crystal; case; functional; calculated band gap [eV]
HfSTe; isolated sheet, biaxially strained in plane by +0.5%; DFT-LDA; 0.00